wurtzite GaN [P63mc], Pt on Ga's site, in its lowest form at each charge by HSE06 hybrid DFT (remark: not checked against measurements) → lowest principal value of the defect elastic dipole, q = -1, Fermi energy at the valence-band maximum (expansion positive) 4.5 eV, P2 (principal elastic dipole components ordered P1 ≤ P2 ≤ P3, positive = expansive), q = -1, EF = E_VBM 4.5 eV, P_max(q = -1, EF = E_VBM), largest eigenvalue of the elastic dipole tensor (positive = expansion) 14.8 eV
amorphous Rh65Al35, melt-quenched, atoms at rest by PBEsol + Kubo-Greenwood (remark: the same calculation in r2SCAN missed its lab check on glasses; a learned potential made the glass) → zero-temperature resistivity 135 micro-ohm cm
amorphous InGaZnO4, O atom (neighbours Ga at 1.87 Å (which has 4 O), In at 2.16 Å (5 O), In at 2.21 Å (5 O), In at 2.36 Å (5 O); 2.32 Å from the defect) at interstitial H (charge -1; as H on metal; nearest metals In at 2.1 Å, In at 2.1 Å, Zn at 2.7 Å, Ga at 2.7 Å and In at 2.7 Å) by LAK on r²SCAN geometries (remark: such values missed their lab check; a learned potential made the glass; usually not the lowest form at this charge) → ¹⁷O QCC (C_Q) 1.92 MHz, quadrupole asymmetry parameter η 0.47
amorphous Si3N4 terminated with 4.3 F atoms and 4.3 NH groups per nm², etch step (*N)3SiF + CHF3(g) → (*N)2SiF2 + *N(CHF2) (CHF3 breaking the Si-N back bond), at the Si that starts bonded to F at 1.58, N at 1.73, N at 1.77 and N at 1.80 Å, whose 1.73 Å bond breaks, 1.16 nm² cell by HSE06-D3(BJ)//r²SCAN+rVV10 (remark: its edge-sharing tetrahedra may be unusually reactive; one patch of a glass that a learned potential made; one site of one small amorphous model; the surface is metastable, as it has a lower form) → theoretical gap between the highest occupied and lowest unoccupied levels of the thin slab with adsorbed products, including surface states 4.87 eV
NSi2H6⁻ + SnCl3 fragmentation channel of gas-phase SnCl3(NSi2H6)⁻ by ωB97M-V//ωB97X-D3(BJ) (remark: not checked against measurements) → energy change on dissociation at 0 K 2.64 eV
YRh2 [Fd-3m], r2SCAN structure by r²SCAN + Boltzmann transport with a constant mean free path (remark: this method missed its lab check) → nH(295 K) from the magnitude of the mean Hall coefficient 2.69 ×10²² cm⁻³, Hall mobility per nanometre of carrier mean free path (T = 295 K) 1.42 cm²/Vs
OH- and H-covered GaAs(110), each outermost Ga bearing one OH and each outermost As one H, reaction O-H* + SiMe3(NMe2) → O-SiMe3* + HNMe2 (first ligand exchange), 1.35 nm² cell by r²SCAN+rVV10 → difference in zero-point energy between the transition state and the adsorbed state -0.01 eV, ΔZPE of the transition state relative to the separated reactants 0.01 eV, change in zero-point energy on adsorption, before reaction 0.02 eV, zero-point energy correction to the reaction energy from the separated reactants to the separated products 0.07 eV
D022 HfGa3 [I4/mmm], r2SCAN structure by LAK + Boltzmann transport with a constant mean free path (remark: not checked against measurements) → orbital MR (B ⊥ I, Bλ = 100 T nm, three-axis average) 0.61 %, orbital MR (B ⊥ I, Bλ = 1000 T nm, three-axis average) 25 %, longitudinal orbital MR (three-axis average, field × mean free path = 100 T nm) 0.29 %, longitudinal orbital MR (three-axis average, field × mean free path = 1000 T nm) 9.8 %
clean Si(001) 2×1, reaction PH3(g) → PH2* + H* (dissociative adsorption; PH2 goes to the Si atom and H to the Ge atom) at the two atoms of one dimer (bare Si and bare Ge), 2.36 nm² cell by RPBE//r²SCAN+rVV10 (remark: not checked against measurements) → pre-reaction adsorption energy, negative when bound -0.75 eV, E(product) − E(separated reactants) -1.24 eV
HfO2 in space group Pca2₁ (No. 29), (111) film at -2% biaxial strain, uniform polarization reversal with oxygen crossing the cation planes, through Pbcm by r2SCAN meta-GGA (remark: not checked against measurements) → polarisation switching barrier 165.8 meV per formula unit, half of the polarisation reversal 2P_s along the c-axis 67.5 μC/cm2
hexagonal lanthanum sesquioxide [P-3m1, No. 164], manganese substituting for lanthanum, net spin 2 μB at charge +2 and 3 μB at charge +1 by DD-r²SCAN (remark: one charge is never the lowest (negative U); the host also self-traps holes; such barriers missed their lab check, and real ones can be far lower) → Marcus hole-capture barrier, q = +1 0.01 eV
the gas-phase dissociative ionization e⁻ + MoO2S → MoO2 + S⁺ + 2 e⁻ by ωB97M-V//ωB97X-D3(BJ) (remark: not checked against measurements) → thermodynamic threshold energy at 0 K 14.39 eV
amorphous In-Zn oxide (In:Zn = 2:1), O atom (of a hydroxyl; neighbours In at 2.16 Å (which has 6 O), In at 2.30 Å (6 O); H at 0.984 Å; 0.98 Å from the defect) at interstitial H (charge -1; as a hydroxyl; nearest metals Zn at 2.2 Å, In at 2.6 Å, Zn at 2.9 Å, In at 3.1 Å and In at 3.1 Å) by LAK ΔSCF on r²SCAN geometries (remark: a learned potential made the glass; the structure isn't a minimum in HSE06; it may ionize in a larger cell; metals trap two of the electrons, and in HSE06 such forms are almost never as stable as charge +1; includes a lasting rearrangement of the glass; without the cell's charged background, about 0.2 eV higher per unit of positive charge) → O 1s XPS binding energy shift vs. the mean over O atoms in the defect-free film 1.31 eV
gas-phase reaction Hf(MeCp)2(CH3)2 + Si(OH)(NH2)3 → Hf(OSi(NH2)3)(MeCp)(CH3)2 + MeCpH, second reactant: a molecular model of a silanol on nitride; surface modeled: silicon nitride; MeCpH: 1-methylcyclopentadiene by PBE0-D3(BJ)//ωB97X-D3(BJ) (remark: not checked against measurements) → enthalpy change from reactants to products at 298 K -5.3 kJ/mol
amorphous multicomponent oxide with In, Ga and Zn cations in a mole ratio of 10:1:1, In atom (bonded to 6 O; 2.57 Å from the defect) at interstitial H (charge -1; as a hydroxyl; nearest metals In at 2.6 Å, Ga at 2.7 Å, In at 2.7 Å, In at 3.1 Å and Zn at 3.2 Å) by HSE06 on r²SCAN geometries (remark: such values missed their lab check, which had only other elements; a learned potential made the glass; metals trap two of the electrons, and in HSE06 such forms are almost never as stable as charge +1; includes a lasting rearrangement of the glass; the sign means little, as η is near 1) → ¹¹⁵In NQCC (C_Q) 156 MHz
TiN(111), with a full layer of O in the places of the next N, and H on one O in three, reaction [C5H13O2Si]* + Ru(tmm)(CO)3 → [C5H13O2Si]Ru(tmm)(CO)2* + CO (Ru(tmm)(CO)3 = tricarbonyl(trimethylenemethane)ruthenium) at a full inhibitor layer of trimethoxy(propyl)silane (bound by Si(nPr)(OMe)3 + H* → SiC5H13O2* + CH4O; 1.8 per nm²), 1.62 nm² cell, gas at 10 Pa by transition-state theory on r²SCAN+rVV10 (remark: not checked against measurements; with estimated vibrations) → log10 of the desorption rate constant of the gaseous product in s⁻¹ at 250 °C 11.9, log10 of the reactive sticking probability at 250 °C -19.3
4H-SiC [P63mc], Au on Si's site, 4H polytype, hexagonal (h) Si site, charge -1, 2 unpaired electrons, no free-carrier scattering, averaged over directions by HSE06 (partly with r²SCAN force constants) + T-matrix and Boltzmann transport (remark: the same calculation in r2SCAN missed its lab check on dopants that give free carriers; the defect's scattering is probably a little low; leaves out scattering by the defect's spin or reorientation; from a small supercell, whose images affect the defect strongly; the force constants are rough) → defect concentration giving ΔκL/κL,0 = −10% at room temperature 8.5e+17 cm^-3, defect concentration giving ΔκL/κL,0 = −50% at room temperature 1.7e+19 cm^-3
SiHCl3/IrSi(011), Si-terminated, axes b < a < c by rev-vdW-DF2 → maximum Cl–Si bond distance in the adsorbate 2.05 Å, intramolecular Si–H bond length of the adsorbed species 1.51 Å
an adatom of O on free-standing monolayer WSe2 (2H) under 2% biaxial compression by dielectric-dependent range-separated hybrid r²SCAN (remark: the same atoms are lower as another defect; such values missed their lab check) → ε(0/−) − Ev 2.57 eV, Ec − ε(0/−) 0.10 eV, (0/-1) transition level referenced to vacuum -3.13 eV
amorphous WO3 slab with a surface OH density of 4.1 per nm², modeling the native oxide on tungsten, reaction O-H* + HfCp2Me2 → O-Hf(C5H5)2Me* + CH4 (HfCp2Me2 = bis(cyclopentadienyl)dimethylhafnium), 1.46 nm² cell, gas at 10 Pa by transition-state theory on rev-vdW-DF2//r²SCAN+rVV10 (remark: this method missed its lab check on sticking probabilities; a lower path may exist; one patch of a glass that a learned potential made) → log10 of the net rate per site in s⁻¹ at 150 °C, for this reaction in the absence of competing ones 4.1, log10 of the net rate per site in s⁻¹ at 250 °C, for this reaction in the absence of competing ones 4.0, log10 of the net rate per site in s⁻¹ at 350 °C, for this reaction in the absence of competing ones 3.5, log10 of the net rate per site in s⁻¹ at 450 °C, for this reaction in the absence of competing ones 2.8
surface-fluorinated bixbyite In2O3(111) (F coverage: 3.4 atoms/nm²), reaction In* + 3 F* + 3 CH4(g) → In vacancy + In(CH3)3(g) + 3 HF(g) at a top In atom (originally bonded to 3 O and 3 F), 1.78 nm² cell by RPBE//r²SCAN+rVV10 (remark: r2SCAN+rVV10 missed its lab check on which materials etch) → overall reaction energy per removed atom 6.51 eV
Br-transfer step from adsorbed BBr3 to the Mo(110) surface, BBr3* → BBr2* + Br* by rev-vdW-DF2 (remark: this method missed its lab check; the saddle is mainly another motion than the bond's breaking; a reactant or product has no intact minimum) → activation barrier relative to the adsorbed reactant 0.06 eV, transition-state energy referenced to the vapor-phase reactant -0.79 eV
free pair of neutral silicon and selenium atoms, lowest electronic state found, head-on collision, by centre-of-mass energy by scalar-relativistic r²SCAN (remark: not checked against measurements) → classical turning point at 1 eV 1.573 Å, classical turning point at 3 eV 1.527 Å, classical turning point at 10 eV 1.411 Å, classical turning point at 30 eV 1.227 Å, classical turning point at 100 eV 0.950 Å, classical turning point at 300 eV 0.711 Å
Ca-alloyed SrTiO3 perovskite with 4 Ca on the Sr sublattice per 8 formula units, one quasi-random cell, (001) film at -1% biaxial strain, space group Pm, pseudocubic axes a ≤ b by DFT-LDA (remark: not checked against measurements; for one orientation of the dopants) → a 3.784 Å, cell parameter along the b axis 3.784 Å, length of lattice vector c 3.844 Å, volume per formula unit 55.05 Å3
hexagonal Laves phase Os2Sc by r2SCAN meta-GGA (remark: not checked against measurements) → fraction of the Fermi surface area on open sheets 99 %
fcc-Rh(001)/C/fcc-Rh(001) with an interfacial C areal density of 6.9 nm⁻², listed from the bottom up, close-packed rows parallel by r2SCAN meta-GGA (remark: an idealized interface) → q_Bader(C), interlayer average -0.58 e, nearest-neighbour C–Rh spacing (minimum) 1.95 Å
Hf0.5Zr0.5O2 in the polar orthorhombic Pca2_1 structure with La replacing 6.25% and Al replacing 6.25% of the cations, charge-balanced by vacancies on 3.12% of the O sites, stress-free, one quasi-random Hf14Zr14La2Al2O62 cell, single domain, axis 1 the long one and 3 along the polarization as counted from fluorite by r2SCAN meta-GGA (remark: not checked against measurements; the polar phase is strongly distorted) → elastic stiffness constant C44 59 GPa, elastic stiffness constant C55 43 GPa, elastic stiffness constant C66 69 GPa
near-interface N_O defect in a-Al2O3/In2O3(001) (bixbyite), 0.1 Å into the bixbyite In2O3 from interface 1 by HSE06 hybrid DFT (remark: one site in one model; shallow levels aren't counted; includes a wider rearrangement of the stack) → lowest-energy charge state when the Fermi level lies at the valence band edge of bixbyite In2O3 3 e, energetically favored defect charge for a Fermi energy at the bottom of the bixbyite In2O3 conduction band -1 e
CuAl2 (copper dialuminide) [I4/mcm, No. 140], neutral missing aluminum atom, rich limits set by the pure elements or spontaneous vacancies, ignoring other compounds by optB86b-vdW on r²SCAN geometries (remark: not checked against measurements) → energy of formation at Cu-rich chemical potentials 1.16 eV, energy of formation at Al-rich chemical potentials 1.39 eV
bare wurtzite ZnO(10-10), ordered monolayer of the phosphonic acid C4H11O3P (R-PO(OH)2 → RPO3H* + H*, R = butyl, H* on a surface anion), 3.98 molecules per nm², 2 per cell by BEEF-vdW on rev-vdW-DF2 geometries (remark: this kind of calculation missed its lab check; such changes were mostly too negative; a proton has passed between the heads, so the equation gives their average form) → change in work function after coating, taken as the vacuum-level step with band bending neglected -0.16 eV
TiSi (titanium monosilicide) [Pnma, No. 62], B at a vacancy trap on the Si sublattice, B next to 2 Si and 7 Ti, including the vacancy's formation, B taken from B2H6 with release of H2, removed Si referred to the pure element by r2SCAN meta-GGA (remark: not checked against measurements) → E_sol (no ZPE) 0.65 eV, E_sol (with ZPE) 0.29 eV
splitting of a free CH2Cl2 molecule into neutral CHCl2 and H fragments by CCSD(T)//ωB97X-D3(BJ) (remark: not checked against measurements) → bond cleavage energy at 0 K 4.07 eV